Simulation summary

Crystal & System & Functional & Remark & Result \\
\hline
tBuOH adsorbed on α-quartz SiO2(0001) with 9.7 geminal silanols per nm² & intact molecule, surface coverage 0.70 nm^-2 & r²SCAN+rVV10 & - & shortest O-H···O hydrogen bond length, from surface H to acceptor O 1.52 angstrom; largest adsorption-induced change in O-H bond length 0.017 angstrom; largest adsorption-induced change in C-O bond length 0.016 angstrom \\
reaction Ru(acac)3* → Ru(acac)2* + acac* on Al-terminated RuAl(100) precovered with 1.2 acac per nm² & 1.61 nm² cell, acac: acetylacetonate & optB88-vdW//rev-vdW-DF2 & the same calculation in rev-vdW-DF2 missed its lab check on clean surfaces' barriers; the path may rise further; only an estimate, as no saddle converged & intrinsic activation energy of the surface step, from the adsorbed reactant 0.00 eV \\